First-principles data

Ta2Ti4C3N3 (P3m1) was studied in MACE-MPA-0 (machine-learned potential), where its polycrystalline shear modulus in the Voigt-Reuss-Hill approximation equals 159.0 GPa, its E_Hill equals 396.9 GPa, its c11 equals 552.1 GPa, its c12 equals 169.1 GPa, its c13 equals 122.5 GPa and its c33 equals 447.2 GPa.
Li2MgZnH6 (R3) (at 3 GPa) was studied in GW (G0W0@PBE), where its theoretical band gap Eg equals 4.21 eV.